{"compound": "LaAgO", "space_group": "P4/nmm, #129", "method": "vdW-DF", "lowest optical-branch frequency at the BZ center (negative for an imaginary mode) [1/cm]": 44.04}
{"compound": "Sn2Ge2SSe3", "space_group": "Pm, #6", "method": "rev-vdW-DF2", "lowest optical-branch frequency at the BZ center (negative for an imaginary mode) [1/cm]": 27.35}